r2SCAN predicts that the Σ13 (320)[001] symmetric tilt grain boundary in fcc Rh has a shortest Rh-Rh distance of 2.38 Å.